At the RPBE ΔSCF on r²SCAN+rVV10 geometries level, a surface Ta atom (bonded to 10 Ta, and to F of the adsorbate; 0.1 Å above the adsorbate-free surface's top heavy atom; one of 4 alike) beside reacted XeF2 (split into Xe (with no bond to the surface) and 2 × F (on Ta)) on bare Ta(110) (coverage 0.81 per nm²) (remark: its lab check passed, but had no case like this; other products may be lower) shows an E_B(Ta 4f7/2) (E_F = 0, calibrated to one experimental line) of 22.16 eV and a Ta 4f7/2 binding energy shift relative to the substrate peak of 0.59 eV.
At the r²SCAN ΔSCF on r²SCAN+rVV10 geometries level, a surface Ta atom (bonded to H and 3 N, and to C of the adsorbate; level with the adsorbate-free surface's top heavy atom) beside reacted HCOOH (split into CH2O (on Ta) and O (on Ta)) on bare θ-TaN(0001), ending in Ta (coverage 1.12 per nm²) (remark: its lab check passed, but had no case like this; the surface is metastable, as it has a lower form; its calibration, in a metal, may not carry over; other products may be lower) shows an E_B(Ta 4f7/2) (E_F = 0, calibrated to one experimental line) of 22.78 eV.